DFT results

- orthorhombic GaAl3As3Bi (Pmm2, no. 25): M11 theoretical band gap 5.3 eV
- ScTiFeRe3 (R3m): r2SCAN net magnetic moment 0.4 μB per atom